Calculated properties

| Compound | System | Theory | Remark | Frequency ν of the softest of the three localized H modes with the host held fixed [cm⁻¹] | Middle of three vibrational eigenfrequencies with only the H atom free to move [cm⁻¹] | Highest of the three vibrational frequencies of H (host atoms fixed) [cm⁻¹] |
|---|---|---|---|---|---|---|
| atomic H on the Si-terminated PtSi(011) surface | axes b < a < c, 1.3 H atoms/nm², most stable site | rev-vdW-DF2 | run without spin, though it may be magnetic | 521 | 595 | 2080 |